Simulation summary

YUF$_6$ [No. 225] | r2SCAN+U | mean electron effective mass: 0.65 electron masses
NH$_4$MnF$_3$ [No. 62] | r2SCAN+U | mean electron effective mass: 0.52 electron masses
KLiIBr [P3m1] | r2SCAN+rVV10 | electron density of states mass: 0.38 m_e | effective density of conduction states at 300 K: 5.8e+18 per cm³ | distance to the next conduction band: 1.30 eV | hole mass: 2.9 m_e | hole density of states mass: 4.8 m_e | effective density of valence states at 300 K: 2.7e+20 per cm³
Sr2Pd6GaSn [C2/m] | r2SCAN | plasma frequency: 3.45 eV | rms Fermi velocity: 5.58 ×10⁵ m/s | resistivity times mean free path: 24.6 ×10⁻¹⁶ Ω m² | lowest plasma frequency: 3.02 eV | highest plasma frequency: 3.86 eV | resistivity times mean free path along best axis: 20.5 ×10⁻¹⁶ Ω m²
PdTeI$_2$ [No. 2] | r2SCAN+rVV10 | energy above hull: 6 meV/atom | cohesive energy: 2.74 eV/atom | density: 6.47 g/cm³ | formation energy with spin-orbit coupling: -0.265 eV/atom
K$_4$U$_3$MoO$_{12}$ [No. 139] | HSE06 | sizes of the largest moments within atomic spheres (Mo): 1.74 μB | sizes of the largest moments within atomic spheres (U): 0.88 μB
Ra$_2$PtH$_4$ [No. 139] | r2SCAN | mean Bader basin volume (Ra): 30.0 Å³ | mean Bader basin volume (Pt): 32.6 Å³ | mean Bader basin volume (H): 10.2 Å³
Sc6Zn5In [Immm] | r2SCAN | states at the Fermi level: 0.74 per eV per atom
TaNb6Sn [Pm-3] | r2SCAN | reflectance (450 nm): 58 % | reflectance (550 nm): 60 % | reflectance (633 nm): 61 % | reflectance (650 nm): 61 %
C$_9$H$_9$N$_3$O$_2$S$_2$ [No. 2] | r2SCAN+rVV10 | mean electron effective mass: 2.70 electron masses
Sc$_8$C$_3$OS$_4$ [No. 166] | r2SCAN | interband ε2 (3 eV): 6.4 | interband ε2 (5 eV): 7.1
HfPd$_9$Al$_2$ [No. 123] | r2SCAN | shear modulus: 65.3 GPa | Young's modulus: 175 GPa | Poisson ratio: 0.34 | density: 11 g/cm³ | hydrostatic bulk modulus: 184 GPa | universal anisotropy index: 1.4
C$_4$H$_{12}$N$_{18}$O$_4$Zn [No. 14] | r2SCAN+rVV10 | electrons per atom (filled shells, N 2p): 3.2 | band centre from the valence band top (filled shells, N 2p): -4.57 eV | electrons per atom (filled shells, H 1s): 0.4 | band centre from the valence band top (filled shells, H 1s): -7.62 eV
Fe$_2$Ni [No. 63] | r2SCAN | volume: 11.6 Å³ per atom
Rb$_2$ZnMnF$_6$ [No. 225] | r2SCAN + spin-orbit coupling | magnetic anisotropy constant: -0.034 MJ/m³ | magnetic anisotropy energy: -0.031 meV per magnetic atom
C$_{18}$H$_{20}$CuN$_6$O$_{14}$ [No. 2] | r2SCAN+rVV10 | mean electron effective mass: 6.30 electron masses